Calculated properties

1. C2H9Ag2N2S3Sb [Pc]: r2SCAN+rVV10 G-modulus 10.8 GPa, E 28.7 GPa, Poisson coefficient 0.32, ρ 3.50 g/cm^3, bulk modulus 26.3 GPa, universal elastic anisotropy index 0.55
2. C15H15Br2Cu2N3O3 [P-1]: r2SCAN+rVV10 G-modulus 8.0 GPa, E 20.6 GPa, Poisson coefficient 0.29, ρ 2.33 g/cm^3, bulk modulus 14.8 GPa, universal elastic anisotropy index 3.0
3. B2 HgPr: DFT (r2SCAN) G-modulus 18.4 GPa, E 50.1 GPa, Poisson coefficient 0.36, ρ 9.99 g/cm^3, bulk modulus 60.8 GPa, universal elastic anisotropy index 0.37
4. AuGa2Y2 [C2/m]: DFT (r2SCAN) G-modulus 51.1 GPa, E 128 GPa, Poisson coefficient 0.25, ρ 7.79 g/cm^3, bulk modulus 85.9 GPa, universal elastic anisotropy index 0.15
5. Al2RhRu [P4/mmm]: DFT (r2SCAN) G-modulus 129 GPa, E 324 GPa, Poisson coefficient 0.25, ρ 8.12 g/cm^3, bulk modulus 219 GPa, universal elastic anisotropy index 0.00
6. CSc3Tl [Pm-3m]: DFT (r2SCAN) G-modulus 90.1 GPa, E 210 GPa, Poisson coefficient 0.17, ρ 6.25 g/cm^3, bulk modulus 105 GPa, universal elastic anisotropy index 0.01
7. Ti2FeNiIr2In2 [P-4m2]: DFT (r2SCAN) G-modulus 44.3 GPa, E 123 GPa, Poisson coefficient 0.39, ρ 11.3 g/cm^3, bulk modulus 181 GPa, universal elastic anisotropy index 4.5
8. LaPtAl [P-62m]: DFT (r2SCAN) G-modulus 34.4 GPa, E 92.2 GPa, Poisson coefficient 0.34, ρ 9.15 g/cm^3, bulk modulus 91.9 GPa, universal elastic anisotropy index 0.73